{"compound": "GeNBr", "system": "atomically thin sheet", "method": "GGA-PBE", "nearest-neighbor distance averaged over all atoms [Å]": 2.183, "separation of the outermost nuclei along the surface normal [Å]": 5.593, "lattice constant a [Å]": 3.328, "unit cell dimension b [Å]": 3.871, "⟨d_NN⟩ (Ge site, 4-fold coordination) [Å]": 2.018}
{"compound": "titanium monoboride", "space_group": "Pnma, no. 62", "system": "[001]–[010] shear strain: +2.25%", "method": "GGA-PBEsol", "nearest-neighbor distance averaged over all atoms [Å]": 2.056, "shortest B nearest-neighbour distance [Å]": 1.792, "distance from boron to the furthest atom in its first coordination sphere [Å]": 1.817}
{"compound": "SnAsSe3", "system": "atomically thin sheet, uniaxial strain of +4.8% in the sheet plane, transverse to the shortest primitive vector, no Poisson relaxation", "method": "GGA-PBEsol", "nearest-neighbor distance averaged over all atoms [Å]": 2.480, "separation of the outermost nuclei along the surface normal [Å]": 3.555, "shortest Se nearest-neighbour distance [Å]": 2.375, "distance from selenium to the furthest atom in its first coordination sphere [Å]": 2.400}
{"compound": "ScTlTe2", "space_group": "P4/mmm, no. 123", "system": "constrained to the TlGaTe2 lattice", "method": "GGA-PBEsol", "nearest-neighbor distance averaged over all atoms [Å]": 3.098, "⟨d_NN⟩ (Sc site, 10-fold coordination) [Å]": 3.353}
{"compound": "Y2SeTe2", "space_group": "P-6m2, no. 187", "system": "constrained to the Y2STe2 lattice", "method": "GGA-PBE", "nearest-neighbor distance averaged over all atoms [Å]": 2.911, "⟨d_NN⟩ (Se site, 3-fold coordination) [Å]": 2.586}
{"compound": "HgSnSe2", "system": "atomically thin sheet", "method": "GGA-PBE", "nearest-neighbor distance averaged over all atoms [Å]": 2.839, "separation of the outermost nuclei along the surface normal [Å]": 3.240, "lattice constant a [Å]": 4.038, "unit cell dimension b [Å]": 4.090, "⟨d_NN⟩ (Hg site, 3-fold coordination) [Å]": 2.875}
{"compound": "lead tetrafluoride", "space_group": "I4/mmm, no. 139", "system": "constrained to the SnF4 lattice", "method": "PBE+D3(BJ)", "nearest-neighbor distance averaged over all atoms [Å]": 2.030, "⟨d_NN⟩ (Pb site, 6-fold coordination) [Å]": 2.047}
{"compound": "niobium dioxide", "space_group": "P4_2/mnm, no. 136", "system": "constrained to the VO2 lattice", "method": "GGA-PBEsol", "nearest-neighbor distance averaged over all atoms [Å]": 1.869, "⟨d_NN⟩ (Nb site, 6-fold coordination) [Å]": 1.916}
{"compound": "Zr3CN2", "space_group": "Immm, no. 71", "system": "+2% strain along [001], no Poisson relaxation", "method": "GGA-PBEsol", "nearest-neighbor distance averaged over all atoms [Å]": 2.290, "shortest N nearest-neighbour distance [Å]": 2.290, "distance from nitrogen to the furthest atom in its first coordination sphere [Å]": 2.340}
{"compound": "InSe", "system": "sheet, -1.5% biaxial strain in its plane", "method": "GGA-PBEsol", "nearest-neighbor distance averaged over all atoms [Å]": 2.627, "separation of the outermost nuclei along the surface normal [Å]": 5.411, "shortest In nearest-neighbour distance [Å]": 2.627, "distance from indium to the furthest atom in its first coordination sphere [Å]": 2.774}
{"compound": "SbInSe2Te", "system": "atomically thin sheet, constrained to the SbGaSe2Te lattice", "method": "GGA-PBEsol", "nearest-neighbor distance averaged over all atoms [Å]": 2.804, "separation of the outermost nuclei along the surface normal [Å]": 6.931, "⟨d_NN⟩ (In site, 6-fold coordination) [Å]": 2.773}
{"compound": "zinc germanium nitride", "space_group": "P2_1/c, no. 14", "system": "under biaxial strain of +1.5% in the (001) plane, other dimensions fixed", "method": "GGA-PBEsol", "nearest-neighbor distance averaged over all atoms [Å]": 1.913, "shortest Zn nearest-neighbour distance [Å]": 1.998, "distance from zinc to the furthest atom in its first coordination sphere [Å]": 2.093}
{"compound": "ScIn4SbAs5N", "space_group": "P3m1, no. 156", "system": "constrained to the In4ScAlAs5N lattice", "method": "GGA-PBEsol", "nearest-neighbor distance averaged over all atoms [Å]": 2.460, "average distance from the Sb site to the atoms in its nearest-neighbour shell [Å]": 2.037}
{"compound": "WPBr", "space_group": "P-6m2", "system": "on the lattice of WPCl", "method": "PBE+D3(BJ)", "nearest-neighbor distance averaged over all atoms [Å]": 2.549, "⟨d_NN⟩ (Br site, 3-fold coordination) [Å]": 2.634}
{"compound": "BYNO", "space_group": "Fm-3m, no. 225", "system": "constrained to the Ba2ScNbO6 lattice", "method": "GGA-PBE", "nearest-neighbor distance averaged over all atoms [Å]": 2.186, "⟨d_NN⟩ (Y site, 6-fold coordination) [Å]": 2.182}
{"compound": "β-diindium triselenide", "space_group": "R-3m, no. 166", "system": "constrained to the Sb2Se3 lattice", "method": "PBE+D3(BJ)", "nearest-neighbor distance averaged over all atoms [Å]": 2.739, "⟨d_NN⟩ (In site, 6-fold coordination) [Å]": 2.829}
{"compound": "Ti2NiCoO6", "space_group": "R3, no. 146", "system": "[1-100]–[11-20] shear strain: +2.25%", "method": "GGA-PBE", "nearest-neighbor distance averaged over all atoms [Å]": 1.915, "shortest Ni nearest-neighbour distance [Å]": 2.047, "distance from nickel to the furthest atom in its first coordination sphere [Å]": 2.112}
{"compound": "Nb2YbO6", "space_group": "P4/mmm, no. 123", "system": "constrained to the EuNb2O6 lattice", "method": "GGA-PBEsol", "nearest-neighbor distance averaged over all atoms [Å]": 2.042, "⟨d_NN⟩ (Yb site, 12-fold coordination) [Å]": 2.672}
{"compound": "Zn2Hg2S3Se", "space_group": "P3m1, no. 156", "system": "constrained to the Cd2Zn2S3Se lattice", "method": "GGA-PBEsol", "nearest-neighbor distance averaged over all atoms [Å]": 2.401, "⟨d_NN⟩ (Hg site, 4-fold coordination) [Å]": 2.551}
{"compound": "W5Ge3", "space_group": "P6_3/mcm, no. 193", "system": "under biaxial strain of +2.25% in the (0001) plane, other dimensions fixed", "method": "GGA-PBEsol", "nearest-neighbor distance averaged over all atoms [Å]": 2.585, "shortest W nearest-neighbour distance [Å]": 2.572, "distance from tungsten to the furthest atom in its first coordination sphere [Å]": 3.281}
{"compound": "Nb3Zr3CN5", "space_group": "Cm, no. 8", "system": "constrained to the Ta3Nb3CN5 lattice", "method": "GGA-PBEsol", "nearest-neighbor distance averaged over all atoms [Å]": 2.159, "⟨d_NN⟩ (Zr site, 6-fold coordination) [Å]": 2.219}
{"compound": "Al3Ta2C4", "space_group": "P6_3/mmc, no. 194", "system": "constrained to the Zr2Al3C4 lattice", "method": "r²SCAN", "nearest-neighbor distance averaged over all atoms [Å]": 2.091, "⟨d_NN⟩ (Ta site, 6-fold coordination) [Å]": 2.375}
{"compound": "ordered MnS0.8Se0.2", "space_group": "Cm, no. 8", "system": "constrained to the Cd5S4Se lattice", "method": "GGA-PBEsol", "nearest-neighbor distance averaged over all atoms [Å]": 2.530, "⟨d_NN⟩ (Mn site, 4-fold coordination) [Å]": 2.550}
{"compound": "CdYCsSe3", "space_group": "Cmcm, no. 63", "system": "[010]–[001] shear strain: +2.4%", "method": "GGA-PBEsol", "nearest-neighbor distance averaged over all atoms [Å]": 2.815, "shortest Cd nearest-neighbour distance [Å]": 2.587, "distance from cadmium to the furthest atom in its first coordination sphere [Å]": 2.660}